With r2SCAN+rVV10, we obtain for monoclinic GaZnCuSi3S3 in C2/m a bulk modulus B of 84 GPa.